First-principles data

When Ru(0001) under a methylated silica monolayer that faces it with 4 hydroxyl groups per Si8O12 cell (a model of a low-k dielectric) is calculated with rev-vdW-DF2 (remark: not checked against measurements; an idealized interface), the interfacial work of adhesion is 0.274 J/m2.
We ran DFT-PBEsol on the bcc Mo(110) / AlAu2-terminated P21/m AuAl(101) junction (from bottom to top, interface supercell of 13:3 surface cells, strain no more than 1.7%, close-packed rows 6° off those of the crystal before) (remark: the same calculation in r2SCAN missed its lab check; an idealized interface; a lower structure may exist) and found that its W_adh, AuAl on Mo is 3.18 J/m2.
We ran r2SCAN+rVV10 on the coincidence interface of Ir(111) with Ti(0001) (matched at 16:13 surface cells, rotated by 13.9°, Ti strained by 2.7% and 2.7%) (remark: the same calculation in r2SCAN missed its lab check; an idealized interface; the interface's composition is only metastable) and found that its interfacial work of adhesion is 6.28 J/m2.
When the C54 TiSi2(001) / 4 atomic planes of hcp Ti(0001) / C54 TiSi2(001) junction (stack read upward, surface cells matched 7:19:7, imposed strain up to 1.2%, close-packed-row misorientation 11° at the first interface and 11° at the second, lattice constants increasing from a to c) is calculated with DFT-PBEsol (remark: the same calculation in r2SCAN missed its lab check; an idealized interface; a lower structure may exist), the adhesion work at the Ti/top TiSi2 interface is 3.99 J/m2.
We ran RPBE on the coincidence interface of CoAl(110) with Si-terminated 3C-SiC(111) (8:11 lattice match, 12.4° rotation, strains of 3.1% and -3.3% in SiC) (remark: the same calculation in r2SCAN missed its lab check; an idealized interface; the interface was relaxed in a higher electronic state; its electronic or magnetic state is unsure) and found that its interfacial work of adhesion is 3.05 J/m2.
We ran DFT-PBEsol on the C54 TiSi2(001) / 4 atomic planes of W2N (fcc metal with ordered N in half of its octahedral holes)(001) / C54 TiSi2(001) junction (listed from the bottom up, matched at 7:8:7 surface cells, strained by up to 2.5%, each crystal's close-packed rows turned from the last one's by 14° then 14°, with a the shortest axis and c the longest) (remark: the same calculation in r2SCAN missed its lab check; an idealized interface; a layer is distorted or partly rebuilt) and found that its W_ad (W2N/upper TiSi2) is 3.79 J/m2.
When the interface between bcc W(110) and C40-type NbSi2(0001) (from bottom to top, interface supercell of 11:4 surface cells, strain no more than 2.1%, close-packed rows 11° off those of the crystal before) is calculated with DFT-PBEsol (remark: the same calculation in r2SCAN missed its lab check; an idealized interface), the W_adh, NbSi2 on W is 4.71 J/m2.
We ran RPBE on the coincidence interface of C54 TiSi2(001) with Si-terminated 3C-SiC(111) (3:7 surface cell match, 10.7° rotation, SiC strained by 1.6% and 1%, a < b < c setting) (remark: the same calculation in r2SCAN missed its lab check; an idealized interface; its electronic or magnetic state is unsure) and found that its interfacial work of adhesion is 2.49 J/m2 and its work of separation for a clean split at the interface, with no atoms transferred between the faces is 2.53 J/m2.
When the W2N (fcc metal with ordered N in half of its octahedral holes)(001) / bcc W(110) junction (from bottom to top, interface supercell of 3:8 surface cells, strain no more than 2.3%, close-packed rows 8° off those of the crystal before) is calculated with DFT-PBEsol (remark: the same calculation in r2SCAN missed its lab check; an idealized interface; a lower structure may exist), the work of adhesion W_ad of the W2N (lower)/W (upper) interface is 4.94 J/m2.
We ran RPBE on the HCP Ti (0001)/BCC Mo (110) heterostructure (the lowest in energy of 3 small samples, listed from the bottom up, matched at 14:15 surface cells, strained by up to 0.7%, close-packed rows parallel, with about 25% of the atoms exchanged at random between the two interfacial planes) (remark: the same calculation in r2SCAN missed its lab check; the mixing is imposed, and needn't be stable) and found that its W_adh for Ti (bottom)/Mo (top), incl. unmixing energy is 4.57 J/m2.
We ran DFT-r2SCAN on the bcc Mo(110) / 3 atomic planes of Ta-terminated rock-salt TaN(111) / bcc W(110) junction (stack listed bottom to top, 6:5:6 surface unit cells, maximum strain 1.1%, twist between close-packed rows of successive crystals 19° then 19°) (remark: this method missed its lab check; an idealized interface) and found that its interfacial work of adhesion between TaN and the underlying Mo is 5.19 J/m2 and its interface work of adhesion, TaN/top W is 5.54 J/m2.
When the hcp Ru(0001) / 3 atomic planes of N-terminated rock-salt TiN(111) / CsCl-type RuAl(110) junction (stack listed bottom to top, 12:10:6 surface unit cells, maximum strain 3.8%, twist between close-packed rows of successive crystals 27° then 21°) is calculated with RPBE (remark: the same calculation in r2SCAN missed its lab check; an idealized interface), the interfacial work of adhesion between TiN and the underlying Ru is 2.81 J/m2 and the W_ad (TiN/upper RuAl) is 2.47 J/m2.
When the fcc Ir(111)/bcc W(110)/fcc Ir(111) trilayer with a spacer 4 atomic planes thick (layers named in order from the bottom, domain matching 15:14:15 in surface cells, strain within 1.8%, close-packed rows offset in azimuth by 11° then 11° relative to the preceding layer, two leads crystallographically aligned) is calculated with DFT-r2SCAN (remark: this method missed its lab check; an idealized interface), the work of adhesion between the W and the upper Ir is 5.50 J/m2.
We ran DFT-r2SCAN on two Os2Al3-type Ru2Al3(110) crystals separated by 7 atomic planes of rock-salt TaN(111) with Ta termination (stack listed bottom to top, 4:15:4 surface unit cells, maximum strain 3.2%, twist between close-packed rows of successive crystals 11° then 11°) (remark: this method missed its lab check; an idealized interface) and found that its W_ad (TaN/upper Ru2Al3) is 4.62 J/m2.
When the CsCl-type NiAl(110) / Si-terminated fluorite CoSi2(111) junction (listed from the bottom up, strained by up to 2.8%, each crystal's close-packed rows turned from the last one's by 9°) is calculated with DFT-r2SCAN (remark: this method missed its lab check; an idealized interface), the work of adhesion W_ad of the NiAl (lower)/CoSi2 (upper) interface is 2.52 J/m2.
We ran DFT-PBEsol on the fcc Cu(001) / hcp Ru(10-10) junction (listed from the bottom up, matched at 11:6 surface cells, strained by up to 1.8%, each crystal's close-packed rows turned from the last one's by 18°) (remark: the same calculation in r2SCAN missed its lab check; an idealized interface) and found that its work of adhesion between lower copper and upper ruthenium is 3.66 J/m2.